Computed values

When Sr2Mg2P3 [C2/m] is calculated with r2SCAN shifted to the HSE06 gap, the index of refraction along b at a wavelength of 589 nm is 2.96, the RI at 589 nm (vibration direction 16° from a) is 2.98 and the RI at 589 nm (52° from the c axis) is 3.25.
When C₄H₁₀N₁₂O₂ [Cc] is calculated with r2SCAN+rVV10 shifted to the HSE06 gap, the RI at 589 nm (vibration direction 36° from a) is 1.64, the index of refraction along b at a wavelength of 589 nm is 1.84 and the RI at 589 nm (33° from the c axis) is 1.88.
When HgAg₆F₈ [R-3] is calculated with r2SCAN shifted to the HSE06 gap, the index of refraction at 589 nm for light polarized perpendicular to the c-axis is 2.09 and the n (E ∥ c, λ = 589 nm) is 2.17.
When Zr₂CoNaF₁₁ [C2/m] is calculated with r2SCAN+U shifted to the HSE06 gap, the n (E ∥ c, λ = 589 nm) is 1.48, the index of refraction along b at a wavelength of 589 nm is 1.50 and the RI (589 nm, ⊥ bc plane) is 1.52.
When C5H3NO5 [C2/c] is calculated with r2SCAN+rVV10 shifted to the HSE06 gap, the RI at 589 nm (vibration direction 18° from a) is 1.71, the RI at 589 nm (36° from the c axis) is 1.96 and the index of refraction along b at a wavelength of 589 nm is 2.12.
When Zr₃BrCl₇ [P3m1] is calculated with r2SCAN+rVV10 shifted to the HSE06 gap, the index of refraction at 589 nm for light polarized perpendicular to the c-axis is 2.59 and the n (E ∥ c, λ = 589 nm) is 2.27.
We ran r2SCAN shifted to the HSE06 gap on CuCaO₂ [P4/mmm] and found that its index of refraction at 589 nm for light polarized perpendicular to the c-axis is 3.06 and its n (E ∥ c, λ = 589 nm) is 1.98.
When C₈H₁₇B₁₀NO [P2₁] is calculated with r2SCAN+rVV10 shifted to the HSE06 gap, the n(589 nm) nearly ⊥ ab is 1.69, the index of refraction along b at a wavelength of 589 nm is 1.78 and the RI at 589 nm (vibration direction 5° from a) is 1.80.
We ran r2SCAN+U shifted to the HSE06 gap on NiHgSrF₆ [P-31c] and found that its index of refraction at 589 nm for light polarized perpendicular to the c-axis is 1.58 and its n (E ∥ c, λ = 589 nm) is 1.54.
We ran r2SCAN+rVV10 shifted to the HSE06 gap on C₇H₈BBrO₃ [P-1] and found that its refractive index at 589 nm in a direction 31° from the b axis is 1.52, its RI at 589 nm (vibration direction 32° from a) is 1.84 and its RI at 589 nm (44° from the c axis) is 1.96.
We ran r2SCAN+U shifted to the HSE06 gap on Tl2VF6 [Immm] and found that its a-axis refractive index at 589 nm is 1.74, its index of refraction along b at a wavelength of 589 nm is 1.77 and its n (E ∥ c, λ = 589 nm) is 1.73.
We ran r2SCAN shifted to the HSE06 gap on PtY₂Rb₂O₆ [C2/m] and found that its n(589 nm) nearly ⊥ ab is 1.85, its RI at 589 nm (vibration direction 3° from a) is 2.00 and its index of refraction along b at a wavelength of 589 nm is 2.01.